BaCd (Pm-3m): calculated and measured properties

Lattice constant a. Calculations give 4.15 Å with DFT (PBEsol), 4.23 Å with DFT (r2SCAN) and 4.26 Å with DFT (PBE). Measurements give 4.215 Å (bcc), 4.213 Å (B2) and 4.207 Å (CsCl type).